Calculated properties

LAK ΔSCF on r²SCAN geometries predicts that an In atom (with a share of the trapped electrons; neighbours O at 2.18, 2.19, 2.28, 2.31 and 2.52 Å; nearest metal In at 2.91 Å; 1.89 Å from the defect) at an O vacancy holding one H (charge -1; as H on metal; the missing O was bonded to 2 In, 1 Ga and 1 Zn; nearest metals In at 1.8 Å, In at 1.9 Å, In at 2.7 Å, In at 3.3 Å and Ga at 3.6 Å) in amorphous mixed oxide of indium, gallium and zinc in the atomic proportions 5:1:3 (remark: not checked against measurements; a learned potential made the glass; it may ionize in a larger cell; metals trap two of the electrons, and in HSE06 such forms are almost never as stable as charge +1; without the cell's charged background, about 0.2 eV higher per unit of positive charge) has an In 3d core-level binding energy shift relative to the In average in the defect-free film of -0.39 eV. transition-state theory on r²SCAN+rVV10 predicts that the etch step (*O)2SiF2 + CHF3(g) → (*O)SiF3 + *OCHF2 (CHF3 breaking the Si-O back bond; once the site has reacted with 1 HF) on α-cristobalite SiO₂(101) with a surface fluorine density of 4.9 nm⁻² (cell area 1.63 nm²) (remark: this method missed its lab check on barriers) has a log base 10 of the number of barrier crossings per second per open site from the gas at 25 °C and 1 Torr of -39.2, a log base 10 of the number of barrier crossings per second per open site from the gas at 250 °C and 1 Torr of -21.8, a log base 10 of the number of barrier crossings per second per open site from the gas at 600 °C and 1 Torr of -12.3, a log10 of the forward rate constant (s⁻¹) at 25 °C, starting from the adsorbed reactant of -32.8, a log10 of the forward rate constant (s⁻¹) at 250 °C, starting from the adsorbed reactant of -13.8 and a log10 of the forward rate constant (s⁻¹) at 600 °C, starting from the adsorbed reactant of -3.6. r²SCAN+rVV10 gives one Mg atom on free-standing graphene with a divacancy whose 4 rim atoms are each terminated by one H (TS for passing through the sheet) a sheet deformation energy of 1.41 eV. r²SCAN+rVV10 gives the reaction O-H* + HfI4 → O-HfI3* + HI on amorphous TiO2 with 4.1 OH per nm² (1.46 nm² cell) (remark: one patch of a glass that a learned potential made) a H–I separation at the saddle point for the bond that forms of 1.74 angstrom, a Hf–O separation at the saddle point for the bond that forms of 2.10 angstrom, an O–H separation at the saddle point for the bond that breaks of 1.52 angstrom, a Hf–I separation at the saddle point for the bond that breaks of 3.37 angstrom, a TS imaginary frequency (lower bound) of 307 cm-1 and a zero-point energy difference between the transition state and the separated reactants of -0.11 eV. HSE06 (relaxed in HSE06) predicts that substitutional F at the O site in a-InGaZnO with In:Ga:Zn = 1:3:2 (original site bonds O–Ga 1.84 Å, O–Zn 1.89 Å, O–In 2.16 Å, EF = E_CBM, chemical potentials from ½F₂ and ½O₂) (remark: a learned potential made the glass; not checked against measurements; one site in one model; may include the glass's own relaxation; the ion has left its site, so it's more like an interstitial near a neutral vacancy) has a formation energy in charge state -1 of 0.04 eV. RPBE predicts that a coherent epitaxial Ru film on Pd(100) (remark: the same calculation in r2SCAN+rVV10 missed its lab check on wetting; the program warned about an electronic state; the slab's magnetism may be an artefact) has an energy per atom to add ML 1, referenced to strain-free bulk metal (negative if wetting) of 1.18 eV, a formation energy per atom of monolayer 2 relative to the unstrained bulk metal of -0.25 eV, a formation energy per atom of monolayer 3 relative to the unstrained bulk metal of 0.42 eV, an energy per unit area to cover the bare substrate with one monolayer taken from the bulk metal of 2.38 J/m² and an energy released per atom on forming the first monolayer from free gas-phase atoms (positive if exothermic) of 4.80 eV. RPBE//r²SCAN+rVV10 gives the reaction Ga(acac)* + F* + Hacac(g) → Ga(acac)2* + HF(g) at a top Ga atom (originally bonded to 5 F) on amorphous GaF3 (1.39 nm² cell) (remark: not checked against measurements; a state may be metastable; one site of one small amorphous model) a reaction energy ΔE for taking up the ligand of 1.16 eV. r²SCAN+rVV10 gives an unsupported (001) nanosheet comprising 3 cationic layers of orthorhombic Pca21-HfO₂ (bulk P ∥ c, clean slab) (remark: not checked against measurements) a relative energy of the parent bulk polymorph, referenced to bulk monoclinic P21/c of 44.8 meV per cation.